Simulation summary

VHfCN [R3m], -0.75% uniaxial strain along [1-100] | rev-vdW-DF2 | electronic density of states near the Fermi level (within about 0.2 eV) 0.447 states/eV per atom | average Fermi velocity 3.981 10⁵ m/s